First-principles data

Q: What does PBE give for GeSi4C4Sn (Imm2)?
A: The lattice constant a is 3.122 Å, the b is 18.04 Å, the cell parameter along the c axis is 4.653 Å, the crystal density is 4.459 g/cm³ and the mean nearest-neighbour distance is 1.991 Å.

Task: estimate the PBE result for AlGaNP (Pm).
Answer: lattice constant a 6.110 Å, b 3.514 Å, cell parameter along the c axis 17.59 Å, crystal density 3.738 g/cm³, mean nearest-neighbour distance 2.059 Å and cell angle beta (conventional cell) 90.02 degrees

Task: estimate the r2SCAN result for VNbSiN (R3m) (at 1.5 GPa).
Answer: lattice constant a 2.977 Å, cell parameter along the c axis 19.45 Å, crystal density 6.202 g/cm³, mean nearest-neighbour distance 2.191 Å, smallest first-neighbour distance of vanadium 1.969 Å and maximum distance from V to its first-shell neighbors 1.969 Å

Q: What does PBE give for intermetallic TiV (P-6m2)?
A: The lattice constant a is 2.785 Å, the cell parameter along the c axis is 4.608 Å, the crystal density is 5.302 g/cm³, the mean nearest-neighbour distance is 2.785 Å and the closest interatomic contact involving vanadium is 2.785 Å.

Task: estimate the PBE result for the platinum nickel silicide PtNiSi2 (Pmc2_1) (-2% uniaxial strain along [010]).
Answer: lattice constant a 3.513 Å, b 5.738 Å, cell parameter along the c axis 5.425 Å, crystal density 9.414 g/cm³, mean nearest-neighbour distance 2.329 Å and smallest first-neighbour distance of platinum 2.395 Å

Q: What does PBEsol give for the yttrium scandium indium nitride YSc2InN4 (Pmmm) (+1% biaxial strain in the (100) plane)?
A: The lattice constant a is 3.260 Å, the b is 4.718 Å, the cell parameter along the c axis is 6.532 Å, the crystal density is 5.779 g/cm³, the mean nearest-neighbour distance is 2.298 Å and the smallest first-neighbour distance of nitrogen is 2.282 Å.

Q: What does LDA give for BeAl (P-6m2) (at 4 GPa)?
A: The lattice constant a is 2.656 Å, the cell parameter along the c axis is 3.898 Å, the crystal density is 2.510 g/cm³, the mean nearest-neighbour distance is 2.480 Å, the smallest first-neighbour distance of beryllium is 2.480 Å and the maximum distance from Be to its first-shell neighbors is 2.656 Å.

Task: estimate the PBEsol result for the cobalt boride Co4B3 (C2/c).
Answer: lattice constant a 6.241 Å, b 4.845 Å, cell parameter along the c axis 7.566 Å, crystal density 7.925 g/cm³, mean nearest-neighbour distance 1.946 Å and cell angle beta (conventional cell) 100.8 degrees

Q: What does PBE give for the lithium tantalum niobium oxide Li2TaNbO6 (R3) (+2.4% biaxial strain in the (0001) plane)?
A: The lattice constant a is 5.376 Å, the cell parameter along the c axis is 14.38 Å, the crystal density is 5.313 g/cm³, the mean nearest-neighbour distance is 1.984 Å, the smallest first-neighbour distance of lithium is 2.211 Å and the maximum distance from Li to its first-shell neighbors is 2.362 Å.

Task: estimate the LDA result for the scandium indium oxide ScIn3O6 (R3) (-1% uniaxial strain along [11-20]).
Answer: lattice constant a 5.421 Å, cell parameter along the c axis 14.41 Å, crystal density 6.644 g/cm³, mean nearest-neighbour distance 2.081 Å, smallest first-neighbour distance of oxygen 2.043 Å and maximum distance from O to its first-shell neighbors 2.259 Å

Q: What does r2SCAN give for hafnium oxide (Pca2_1)?
A: The lattice constant a is 5.222 Å, the b is 5.008 Å, the cell parameter along the c axis is 5.037 Å, the crystal density is 10.61 g/cm³, the mean nearest-neighbour distance is 2.053 Å and the smallest first-neighbour distance of oxygen is 2.025 Å.
When HfO2 (tetragonal, P42/nmc) is measured, the density is 10.1 g/cm³.

Task: estimate the PBE result for TiNbCN (R3m).
Answer: lattice constant a 3.088 Å, cell parameter along the c axis 15.24 Å, crystal density 6.599 g/cm³, mean nearest-neighbour distance 2.165 Å, smallest first-neighbour distance of niobium 2.194 Å and maximum distance from Nb to its first-shell neighbors 2.234 Å

Q: What does PBE give for Pb2ZrHfO6 (P4/mmm) (at 9 GPa)?
A: The lattice constant a is 4.101 Å, the cell parameter along the c axis is 8.204 Å, the crystal density is 9.391 g/cm³, the mean nearest-neighbour distance is 2.216 Å and the mean distance d_avg of the 6 nearest atoms from the Hf site is 2.046 Å.

Q: What does PBEsol give for the hafnium zirconium titanium oxide HfZr2TiO8 (Pm) (-1% uniaxial strain along [001])?
A: The lattice constant a is 6.385 Å, the b is 3.954 Å, the cell parameter along the c axis is 9.368 Å, the crystal density is 3.769 g/cm³, the mean nearest-neighbour distance is 1.933 Å and the smallest first-neighbour distance of oxygen is 1.800 Å.

Q: What does PBE give for the hafnium zirconium niobium nitride HfZrNbN3 (P3m1)?
A: The lattice constant a is 3.204 Å, the cell parameter along the c axis is 7.805 Å, the crystal density is 9.681 g/cm³, the mean nearest-neighbour distance is 2.241 Å, the smallest first-neighbour distance of nitrogen is 2.230 Å and the maximum distance from N to its first-shell neighbors is 2.319 Å.

Task: estimate the PBEsol result for intermetallic PdAu (R-3m) (-1.5% biaxial strain in the (10-10) plane).
Answer: lattice constant a 2.847 Å, cell parameter along the c axis 13.52 Å, crystal density 16.21 g/cm³, mean nearest-neighbour distance 2.775 Å, smallest first-neighbour distance of gold 2.775 Å and maximum distance from Au to its first-shell neighbors 2.847 Å

Q: What does PBEsol give for the manganese zinc sulfide Mn2ZnS3 (Immm) (+3% uniaxial strain along [001]) (remark: not the ground state)?
A: The lattice constant a is 3.478 Å, the b is 4.946 Å, the cell parameter along the c axis is 10.99 Å, the crystal density is 4.768 g/cm³, the mean nearest-neighbour distance is 2.473 Å and the smallest first-neighbour distance of sulfur is 2.473 Å.

Q: What does PBEsol give for the gold cadmium tin telluride Au2CdSnTe4 (I-42m) (at 1 GPa)?
A: The lattice constant a is 6.358 Å, the cell parameter along the c axis is 12.56 Å, the crystal density is 7.423 g/cm³ and the mean nearest-neighbour distance is 2.714 Å.

Q: What does r2SCAN give for potassium germanium iodide (Pm-3m)?
A: The lattice constant a is 5.878 Å, the crystal density is 4.026 g/cm³ and the mean nearest-neighbour distance is 3.183 Å.

Task: estimate the PBE result for Hf2ZrSiO8 (Cm) (at 7.5 GPa).
Answer: lattice constant a 14.43 Å, b 3.191 Å, cell parameter along the c axis 6.163 Å, crystal density 7.079 g/cm³, mean nearest-neighbour distance 1.881 Å and smallest first-neighbour distance of silicon 1.672 Å

Task: estimate the PBEsol result for intermetallic RuFe2Pt (P4/mmm).
Answer: lattice constant a 3.828 Å, cell parameter along the c axis 3.505 Å, crystal density 13.18 g/cm³, mean nearest-neighbour distance 2.595 Å, smallest first-neighbour distance of iron 2.595 Å and maximum distance from Fe to its first-shell neighbors 2.707 Å

Task: estimate the PBE+D3(BJ) result for the cadmium zinc chloride Cd2ZnCl6 (P-3m1).
Answer: lattice constant a 3.748 Å, cell parameter along the c axis 17.64 Å, crystal density 3.892 g/cm³ and mean nearest-neighbour distance 2.598 Å

Task: estimate the PBEsol result for Sn3Ge6Si (R3m) (-0.5% biaxial strain in the (0001) plane).
Answer: lattice constant a 4.167 Å, cell parameter along the c axis 51.38 Å, crystal density 5.286 g/cm³, mean nearest-neighbour distance 2.510 Å, smallest first-neighbour distance of silicon 2.402 Å and maximum distance from Si to its first-shell neighbors 2.569 Å

Q: What does r2SCAN give for intermetallic MnPt5Ni6 (P4/mmm) (-1% biaxial strain in the (001) plane)?
A: The lattice constant a is 2.690 Å, the cell parameter along the c axis is 21.44 Å, the crystal density is 14.80 g/cm³, the mean nearest-neighbour distance is 2.598 Å, the smallest first-neighbour distance of platinum is 2.611 Å and the maximum distance from Pt to its first-shell neighbors is 2.690 Å.